Formula  Case  Functional  Remark  Thermochemical threshold energy at 0 K [eV]
gas-phase dissociative ionization e⁻ + RhCp(CO)(py) → RhCp(py)⁺ (rearranged) + CO + 2 e⁻  py: pyridine  PBE0-D3(BJ)//ωB97X-D3(BJ)  not checked against measurements  7.75
FeBr(g) + e⁻ → Fe(g) + Br⁻(g)  -  CCSD(T)//ωB97X-D3(BJ)  not checked against measurements; a ground state's spin is unsure  -0.43
gas-phase dissociative ionization e⁻ + IrMeF → IrF + CH3⁺ + 2 e⁻  -  ωB97M-V//ωB97X-D3(BJ)  not checked against measurements; includes a large, rough spin-orbit shift; a ground state's spin is unsure  12.48
dipolar dissociation (DD) channel e + GeOBr2 → Br⁻ + [GeOBr]⁺ + e (gas phase, rearranged cation)  -  r²SCAN-D4//ωB97X-D3(BJ)  not checked against measurements  8.56
dissociative electron ionisation of an isolated GaHBr molecule into GaH⁺, atomic bromine and 2 outgoing electrons  -  PBE0-D3(BJ)//ωB97X-D3(BJ)  not checked against measurements  10.84
the gas-phase ion-pair formation e⁻ + TaF2(NH2) → TaF(NH2)⁺ + F⁻ + e⁻  -  CCSD(T)//ωB97X-D3(BJ)  not checked against measurements; a ground state's spin is unsure  10.54
gas-phase dissociative ionization e⁻ + Si(OMe)3(OEt) → Si(OMe)2(OEt) + OCH3⁺ (rearranged) + 2 e⁻  -  PBE0-D3(BJ)//ωB97X-D3(BJ)  not checked against measurements  12.39
gas-phase dissociative ionization e⁻ + ZnHMe → ZnH + CH3⁺ + 2 e⁻  -  CCSD(T)//ωB97X-D3(BJ)  not checked against measurements  13.04
gas-phase dissociative electron attachment e⁻ + InBr3(NHMe2) → InBr2(NHMe2)⁻ + Br  -  PBE0-D3(BJ)//ωB97X-D3(BJ)  not checked against measurements  0.82
the gas-phase dissociative electron attachment e⁻ + RuEt(CO)2 → Ru(CO)2⁻ + C2H5  -  ωB97M-V//ωB97X-D3(BJ)  not checked against measurements  1.44
the gas-phase dissociative ionization e⁻ + NbO(NH2)2 → Nb(NH2)2 + O⁺ + 2 e⁻  -  ωB97M-V//ωB97X-D3(BJ)  not checked against measurements  21.52
gas-phase dissociative electron attachment e⁻ + Et2S2 → CH3CH2SSCH2CH2⁻ (as loosely held pieces) + H  parent molecule: diethyl disulfide  r²SCAN-D4//ωB97X-D3(BJ)  not checked against measurements  2.13